Simulation summary

- CaNi4O8 [R-3m], P substituting for O (site 1 of 2), 1 in 16: r2SCAN+rVV10 net spin magnetization integrated over the cell 3 μB, maximum local spin moment 1.636 μB